1. bare non-crystalline InGaZnO4, surface Ga atom (bonded to H and 3 O; 1.9 Å below the adsorbate-free surface's top heavy atom) beside reacted SiH(NMe2)3 (split into C6H18N3Si (on O and Zn) and H (on Ga)), 0.86 nm⁻² coverage: r²SCAN ΔSCF on r²SCAN+rVV10 geometries (remark: its lab check passed, but had no case like this; one small patch, and a learned potential made the glass; its calibration, in a metal, may not carry over; other products may be lower) Ga 2p3/2 BE (vs. E_vac of the adsorbate-free surface, one-point calibration to experiment) 1122.87 eV